According to HISS+SOC, a (11$\bar{2}$0)-oriented LaIrNi$_{2}$ surface (R3m) (6.3 Å film) has a work function Φ of 3.41 eV.
According to GGA-PBEsol, a (100)-oriented CeRuAsO surface (P4/nmm) (12.2 Å film) has a surface energy γ of 1.62 J m-2.
According to optB88-vdW, a neutral K vacancy in Rb2KNbO4 (I-42m) (40-atom cell, from the pure elements) (remark: doubtful: it includes the strain energy of another functional's geometry) has a formation energy of 4.21 eV.
At the HSE level, ordered Sr$_{0.5}$Ca$_{1.5}$Si (Pmc2$_{1}$) shows a density ρ of 2.508 g/cc, a nearest-neighbor distance averaged over all atoms of 3.062 Å, a lattice constant a of 4.878 Å, a b of 9.075 Å, a lattice constant c of 7.897 Å and a mean nearest-neighbour (NN) distance of silicon for a coordination number of 9 of 3.248 Å.